Computed values

MgTi₂O₅ (C2/c) / r²SCAN / mean Bader basin volume (Mg) 4.6 Å³ / mean Bader basin volume (Ti) 7.0 Å³ / mean Bader basin volume (O) 13.1 Å³
SrNiGa₄ (Cmcm) / r²SCAN / bulk modulus 67 GPa
Y₄Ni₃Pd (Pm) / r²SCAN / states at the Fermi level per eV per atom of its element (Y 4d) 0.89 / states at the Fermi level per eV per atom of its element (Ni 3d) 0.33 / states at the Fermi level per eV per atom of its element (Pd 4d) 0.11
TiRh₂Cu (Pmmn) / r²SCAN / plasma frequency 4.20 eV / rms Fermi velocity 3.53 ×10⁵ m/s / resistivity times mean free path 10.7 ×10⁻¹⁶ Ω m² / lowest plasma frequency 4.02 eV / highest plasma frequency 4.30 eV / resistivity times mean free path along best axis 10.3 ×10⁻¹⁶ Ω m²
MoPd₈ (I4/mmm) / r²SCAN / nearest neighbours (Pd–Pd) 2.68 Å / nearest neighbours (Mo–Pd) 2.71 Å
C₇H₄FO₅PZn₂ (P2₁/c) / HSE / calculated band gap 4.67 eV
TlPdNpS₃ (P2₁/m) / r2SCAN+rVV10 / energy of formation -1.09 eV per atom
Sr₂PdRhN₂ (Pmmm) / r²SCAN / bulk modulus 101 GPa
Sr₂AgIn₆ (P3̄m1) / r²SCAN / volume 27.2 Å³ per atom
LaYNiIr (Amm2) / r²SCAN / resistivity times mean free path along worst axis 17.9 ×10⁻¹⁶ Ω m²
Mg₂RhAu₅ (Pbam) / r²SCAN / energy of formation -0.41 eV per atom
La₂ZnSn (Fm3̄m) / r²SCAN / states at Fermi level with spin-orbit coupling 0.63 per eV per atom